- W3Ti3C5 [Cm], neutral titanium vacancy (site 1 of 2), 33-atom cell: r²SCAN+SOC density of states within about 0.4 eV of the Fermi level 0.314 states/eV per atom
- CuO [P42/mmc], (101) surface plane, 5.0 Å film: PBE+D3(BJ) work function 5.5 eV [experimental value: CuO (C2/c): work function = 5.34 eV (photoemission)]
- yuanjiangite (SnAu), (10-10) surface plane, 11.3 Å film: GGA-PBEsol surface energy 0.7 J/m2
- β-Y2Si2O7 [C2/m], neutral Si vacancy, 33-atom cell, from the pure elements: GGA-PBE formation energy 15.4 eV
- Sn2Co [I4/mcm], (101) surface plane, 10.2 Å film: GGA-PBEsol density of states within about 0.2 eV of the Fermi level 0.745 states/eV per atom
- luzonite-type Ga3InAs4: HSEsol theoretical widest gap near the Fermi level 0.829 eV, theoretical gap between filled and empty levels 0.829 eV [experimental value: In0.25Ga0.75As (alloy, F-43m): band gap = 1.18 eV (film, strained on GaAs, optical measurement)]
- ZrMg2O4 [I-42d], nitrogen-for-oxygen substitution, 12.5% N: r²SCAN net spin moment of the cell 1 μB, largest spin moment on one atom 0.638 μB
- GaInP2 [Pmn21], (100) surface plane, 6.0 Å film: MACE-MPA-0+D3(BJ) (machine-learned potential) surface energy 0.8 J/m2
- AgNO2 [Imm2], S substituting for N, 1 in 8: r²SCAN+D3(BJ) substitution energy -1.8 eV
- VNb4Ta3C5N3 [Cm]: GGA-PBEsol density of states within about 0.4 eV of the Fermi level 0.583 states/eV per atom, energy of mixing from Ta3Nb4VN8 and Ta3Nb4VC8 in the Cm structure -19.42 meV/atom
- Pb4S2SeTe [R3m], neutral tellurium-on-sulfur antisite (site 2 of 2), 32-atom cell, from the pure elements: optB88-vdW (remark: doubtful: it includes the strain energy of another functional's geometry) formation energy 1.0 eV
- L11 PtCo [R-3m], (10-10) surface plane, 5.4 Å film: EAM (force field) surface energy 2.6 J/m2
- ReGe2 [C2/m], (100) surface plane, 8.0 Å film: r²SCAN+D3(BJ) work function 4.8 eV
- Ti4CN3 [Pmmm]: GGA-PBE density of states within about 0.4 eV of the Fermi level 0.377 states/eV per atom
- GaInPAs [R3m], germanium-for-arsenic substitution (next to 4 Ga), 1 in 8: r²SCAN lattice constant a 4.080 Å, lattice constant c 40.50 Å, mean distance from the doped site to its 4 nearest neighbours 2.442 Å, change in volume per atom 0.258 %
- GaAlN2 [P3m1], (11-20) surface, 9.5 Å film: LAK theoretical band gap 2.8 eV